tetragonal Ca<sub>2</sub>NiCu<sub>3</sub>Sn<sub>4</sub> (P-4m2, No. 115); r2SCAN; occupation n_3d per Ni atom 9.0; E<sub>F</sub>-referenced center of mass of the occupied Ni 3d partial DOS -1.65 eV; occupation n_3d per Cu atom 9.8; E<sub>F</sub>-referenced center of mass of the occupied Cu 3d partial DOS -3.42 eV; occupation n_5s per Sn atom 1.6; E<sub>F</sub>-referenced center of mass of the occupied Sn 5s partial DOS -7.61 eV
hexagonal Dy<sub>5</sub>Ge<sub>3</sub>B (P6<sub>3</sub>/mcm, No. 193); r2SCAN; electronic density of states at the Fermi level N(E<sub>F</sub>) 0.76 per eV per atom
tetragonal TiTaRh<sub>2</sub> (P4/mmm, No. 123); r2SCAN; Fermi-level DOS including spin-orbit effects 0.81 per eV per atom; E<sub>coh</sub> (SOC) 6.28 eV/atom
tetragonal Sr<sub>2</sub>NiN<sub>2</sub> (I4/mmm, No. 139); r2SCAN; mean Ni spin moment together with the spin it induces in its surroundings 1.88 μ_B